Calculated properties

Calculations on a single Y adatom on Au(111) with transition-state theory on r2SCAN+rVV10 (remark: this method missed its lab check on barriers; the prefactor is assumed, and may be tenfold off) yield a Γex per path for adatom exchange with a surface atom at 25 °C of 3.9e+06 s⁻¹, a Γex per path for adatom exchange with a surface atom at 100 °C of 5.9e+07 s⁻¹, a Γex per path for adatom exchange with a surface atom at 250 °C of 1.3e+09 s⁻¹ and a Γex per path for adatom exchange with a surface atom at 400 °C of 7.1e+09 s⁻¹.

Calculations on an O atom (neighbours Ga at 1.90 Å (which has 3 O), In at 2.15 Å (6 O), In at 2.20 Å (5 O); 3.25 Å from the defect) at an O vacancy (charge 0; the missing O was bonded to 2 Ga and 1 Zn; nearest metals Ga at 1.6 Å, Ga at 1.7 Å, Zn at 2.7 Å, Ga at 3.4 Å and Zn at 3.5 Å) in a-InGaZnO (In:Ga:Zn = 2:3:1) (1 eV broadening applied, energy calibrant: measured ZnO peak) with r2SCAN with half a core hole (remark: such values missed their lab check; a learned potential made the glass) yield an E_onset (O K-edge, σ = 0.25 Mb) of 531.27 eV, an O K-edge absorption centroid position in the 528–548 eV window of 538.36 eV, a photon energy of the 1st of 3 absorption maxima at the oxygen K edge of 533.3 eV, a photon energy of O K-edge absorption peak 2 of 3 of 536.5 eV and an O K-edge absorption peak energy (3rd of 3 peaks) of 542.4 eV.

Calculations on a surface Ru atom (bonded to 6 Al and 4 Ru, and to Ru of the adsorbate; level with the adsorbate-free surface's top heavy atom) beside intact adsorbed RuCp2 on bare RuAl(110) surface (adsorption density 1.00 nm⁻²) with r2SCAN ΔSCF on r2SCAN+rVV10 geometries (remark: its lab check passed, but had no case like this; partly dissociated, with a bond stretched by over 18%; its calibration, in a metal, may not carry over; at best metastable, as a reacted form is lower) yield a Ru 3d5/2 binding energy (referenced to the Fermi level, calibrated to one measured line) of 278.83 eV.

Calculations on an O atom (bonded to 2 Ga and 1 Zn; 3.01 Å from the defect) at an O vacancy (charge +2; the missing O was bonded to 1 In, 1 Ga and 2 Zn; nearest metals In at 2.2 Å, Zn at 2.3 Å, Ga at 2.5 Å, Zn at 2.6 Å and In at 3.6 Å) in amorphous In-Ga-Zn oxide (In:Ga:Zn = 3:2:1) with r2SCAN meta-GGA (remark: not checked against measurements; a learned potential made the glass; includes a lasting rearrangement of the glass; without the cell's charged background, about 0.2 eV higher per unit of positive charge; with the core hole its sign may differ) yield an O 1s binding energy shift without final-state effects, relative to the O average in the defect-free film of 0.38 eV and an initial-state oxygen 1s core-electron binding energy minus that of the same atom without the defect of 0.29 eV.

Calculations on Si substituting for one Ti atom 4.2 Å below the (100) surface of TiN with rev-vdW-DF2 (remark: this method missed its lab check on pure metals; run without spin, though it may be magnetic) yield a substitutional energy of Si at the Ti site (μ_Si and μ_Ti from the pure solids) of 3.86 eV.

Calculations on the (C_As + Vac_As) complex in zinc-blende gallium arsenide (spin state with total moment 1 μB for defect charge -1 and 0 μB for defect charge -2) with HSE06 hybrid DFT (remark: one charge is never the lowest (negative U); the pair isn't bound at some charges; such values missed their lab check) yield a Franck–Condon shift dFC in charge state -1, from the geometry of charge state -2 of 0.68 eV and a Franck–Condon shift dFC in charge state -2, from the geometry of charge state -1 of 0.44 eV.

With TASK, we obtain for nitrogen on the oxygen site with added hydrogen near the interface of a-Al2O3 on a-InGaZnO4 (depth in a-Al2O3 = 2.7 Å, relative to interface 1) (remark: one site in one model; shallow levels aren't counted; the passivant doesn't stay bonded at the defect; includes a wider rearrangement of the stack; a more oxidized form may be more stable; its depth differs with its charge) an equilibrium charge state for EF = E_VBM of a-InGaZnO4 of 6 e and a most stable charge state when EF lies at the CBM of a-InGaZnO4 of 0.00 e.

Calculations on [Sn(C6H5N3)(H2O)3]2+ = [Sn(C6H5N3)(OH)(H2O)2]+ + H+ (aqueous) (ligand, in any protonation state: benzotriazole) with r2SCAN-D4/SMD//B3LYP-D4 with no outer waters and a literature proton hydration energy (remark: the same calculation in ωB97M-V/SMD missed its lab check; the method's mean absolute error on like measurements is 4.0 log units) yield a pK_a at 25 °C of 0.5.

With r2SCAN+rVV10//rev-vdW-DF2, we obtain for the elementary reaction SiH3CH3* → SiH2CH3* + H* on Si-terminated WSi2(112) (tetragonal phase) at a preadsorbed Si coverage of 14.5 nm⁻² (A = 1.24 nm²) (remark: not checked against measurements; the surface itself rearranges; the layer rearranges into a lower form than its reference; an adsorbed state may be short-lived; the search may have missed a lower arrangement of the layer) a reaction energy E_rxn, non-interacting separate adsorbates of -1.28 eV.

Calculations on the reaction Hf* + 4 F* + CH3SH(g) → Hf vacancy + HfF3(SCH3)(g) + HF(g) at a top Hf atom (originally bonded to 6 F; already out on the surface, 6.3 Å from its lattice site) on fluorinated monoclinic HfO2(-111) surface at a F coverage of 18.3 nm⁻² (for a reconstructed variant of the surface, lateral cell area 1.31 nm²) with r2SCAN+rVV10 (remark: this method missed its lab check on which materials etch; the surface has many rebuilt forms, and lower ones may exist; the surface is metastable, as it has a lower form) yield a ΔE_overall per atom removed of 3.51 eV.

Calculations on an O atom (bonded to 2 In and 2 Zn; 3.54 Å from the defect) at an O vacancy holding one H (charge -1; as H on metal; the missing O was bonded to 2 In and 1 Ga; nearest metals Ga at 1.6 Å, In at 1.7 Å, In at 2.4 Å, Zn at 3.3 Å and Zn at 3.7 Å) in a-InGaZnO (In:Ga:Zn = 5:1:6) with HSE06 on r2SCAN geometries (remark: such values missed their lab check; a learned potential made the glass; it may ionize in a larger cell; metals trap two of the electrons, and in HSE06 such forms are almost never as stable as charge +1) yield a ¹⁷O quadrupole coupling constant (C_Q) of 2.90 MHz.

Calculations on the reaction HCl* → Cl* + H* on Si-terminated MnP-type RhSi(011) (axes b < a < c) precovered with 8.8 Cl per nm² (A = 1.58 nm²) with harmonic transition-state theory on optB88-vdW//rev-vdW-DF2 (remark: the same calculation in rev-vdW-DF2 missed its lab check on clean surfaces' barriers; the saddle has no imaginary mode on a rigid slab) yield a log10 of the rate constant of the forward reaction in s⁻¹ at 200 °C of 7.0, a log10 of the rate constant of the forward reaction in s⁻¹ at 300 °C of 8.0, a log10 of the rate constant of the forward reaction in s⁻¹ at 400 °C of 8.7 and a log10 kb (s⁻¹ per site, unit coverages) at 300 °C of 3.3.